clean Si(100) with a buckled-dimer p(2×2) reconstruction, reaction Si2Cl6 → SiCl3* + SiCl3* (dissociative adsorption; SiCl3 = trichlorosilyl), 1.18 nm² supercell / r2SCAN+rVV10 (remark: its k-points omit Γ, so the gap may be too wide) / top of the slab's occupied states referenced to vacuum before the step -5.35 eV / position of the initial slab's lowest empty electronic state relative to E_vac -4.91 eV / energy of the slab's highest occupied state with respect to vacuum after reaction and desorption of any gaseous byproduct -5.39 eV / slab LUMO energy relative to vacuum after the reaction step (any gaseous product removed) -4.73 eV
Ge(100)-(2×1), with one Br on each dimer atom, etch step (*Ge)2GeBr2 → the surface without it + GeBr2(g) (GeBr2 leaving; once the site has reacted with 1 Br2), 1.28 nm² cell / r2SCAN+rVV10 (remark: includes the strain of a crowded layer; its k-points omit Γ, so the gap may be too wide; one ligand starts as a bridge to another atom) / highest occupied orbital energy of the initial slab on the absolute vacuum scale -5.96 eV / lowest unoccupied orbital energy of the initial slab on the absolute vacuum scale -4.90 eV
β-Si3N4(0001) with 6.0 × 10¹⁴ Si-H and 6.0 × 10¹⁴ NH cm⁻², etch step (*N)2(*NH)SiH + HF(g) → (*N)2SiHF···*NH2 (HF adding across the Si-N back bond (to *NH)), 1.50 nm² surface cell / r2SCAN+rVV10 / highest occupied orbital energy of the initial slab on the absolute vacuum scale -5.15 eV / lowest unoccupied orbital energy of the initial slab on the absolute vacuum scale -0.64 eV / Δμz per cell (TS − initial surface, z pointing out of the surface) -0.28 e Å
H-covered diamond(111), neutral N atom on C's site, 0.88 nm² supercell / r2SCAN+rVV10 (remark: a carrier lies partly on the slab's underside; includes a rearrangement of the surface; its k-points omit Γ, so the gap may be too wide) / HOMO energy of the slab with N in the second atomic layer vs. vacuum -1.96 eV / LUMO of the slab with N in the second atomic layer vs. vacuum -0.58 eV / highest occupied level of the slab (with N in the third atomic layer, relative to vacuum) -2.47 eV / lowest unoccupied level of the slab (with N in the third atomic layer, relative to vacuum) -0.82 eV
Si0.5Ge0.5(100)-(2×1):Cl (one Cl per dimer atom), etch step (*Ge)(*Si)GeCl2 + HCl(g) → (*Ge)GeCl3 + *SiH (HCl breaking the Ge-Si back bond; once the site has reacted with 1 Cl2), at the Ge initially bonded to Cl at 2.18 and 2.27 Å, Si at 2.44 Å and Ge at 2.52 Å, breaking its 2.44 Å bond, 1.22 nm² cell / r2SCAN+rVV10 (remark: includes the strain of a crowded layer; its k-points omit Γ, so the gap may be too wide; one random arrangement of the alloy) / highest occupied orbital energy of the initial slab on the absolute vacuum scale -6.28 eV / lowest unoccupied orbital energy of the initial slab on the absolute vacuum scale -4.85 eV / E_HOMO − E_vac of the slab (after the step, any gaseous product desorbed) -6.39 eV / lowest unoccupied energy level of the slab relative to vacuum after the reaction step and removal of any gaseous product -4.95 eV
α-cristobalite SiO2(101) with 4.9 single silanols per nm², reaction O-Ta(NMe2)4* + H2S → O-Ta(NMe2)3(SH)* + HNMe2 (co-reactant's ligand exchange; following O-H* + Ta(NMe2)5 → O-Ta(NMe2)4* + HNMe2; the grafted Ta is bonded to one O of the surface), 1.63 nm² cell / r2SCAN+rVV10 / top of the slab's occupied states referenced to vacuum before the step -5.08 eV / position of the initial slab's lowest empty electronic state relative to E_vac -1.26 eV / change in the supercell dipole moment along the outward surface normal from the pre-reaction surface to the TS 0.04 e Å
bare Cu2O(111), reaction Si2Cl6 → SiCl3* + SiCl3* (dissociative adsorption; SiCl3 = trichlorosilyl), 1.24 nm² cell / r2SCAN+rVV10 / top of the slab's occupied states referenced to vacuum before the step -5.20 eV / position of the initial slab's lowest empty electronic state relative to E_vac -4.31 eV
hydroxylated β-Ga2O3(010) (5.8 nm⁻² terminal OH, 5.8 nm⁻² bridging OH), etch step *Ga + *OH + HBr(g) → *Ga-Br + H2O(g) (HBr turning OH into H2O), 1.37 nm² surface cell / r2SCAN+rVV10 / highest occupied orbital energy of the initial slab on the absolute vacuum scale -6.92 eV / lowest unoccupied orbital energy of the initial slab on the absolute vacuum scale -3.52 eV / E_HOMO − E_vac of the slab (after the step, any gaseous product desorbed) -6.76 eV / lowest unoccupied energy level of the slab relative to vacuum after the reaction step and removal of any gaseous product -3.97 eV